r2SCAN meta-GGA predicts that PaNiGa (P-62m) has a maximum atomic magnetic moment μ<sub>max</sub> of 0.29 μB, a magnetization of 0.11 T, a magnitude of the spin polarisation P at the Fermi energy of 61 % and a FM stabilisation energy against the most favourable competing order of 5 meV per magnetic atom.